HP1-SiS2 (space group P21/c) by r²SCAN, without spin-orbit coupling, at 300 K => electron density-of-states effective mass 0.83 m₀, DOS effective mass md* for holes 6.72 m₀
alpha-quartz-type gallium(III) arsenate (space group P3121, No. 152) by r²SCAN+rVV10 => electron density-of-states effective mass 0.42 m₀, DOS effective mass md* for holes 26.44 m₀, minimum CB to CB+1 separation ΔE_min around the CBM 1.36 eV, electron effective mass in the lightest direction 0.39 m₀, electron effective mass in the heaviest direction 0.44 m₀, magnitude of the exchange splitting of the conduction band edge 0.00 eV